formula & case & method & remark & result \\
\hline
silicon (Si) & In-Co pair (In_{Si}–Co_{i}), charge 0, spin 1, about C3v symmetry, nucleus: Co with 9 Si at 2.46 to 2.80 Å and 1 In at 2.57 Å, part of the defect and with the most spin & DFT-HSE06 & transition-metal guests' couplings missed their lab check; the orbital term is left out, and may be large & ⁵⁹Co HFC principal value A_ii of least magnitude -110 MHz; intermediate-magnitude principal value of the ⁵⁹Co hyperfine tensor -137 MHz; largest-magnitude principal value of the ⁵⁹Co hyperfine tensor -137 MHz; core contribution to the ⁵⁹Co Fermi-contact hyperfine constant -230 MHz \\
N/Ru(10-10) (single adatom) & - & r2SCAN+rVV10 & this method missed its lab check on barriers; the slab's magnetism may be an artefact & E_d (hopping, easiest direction) 0.659 eV \\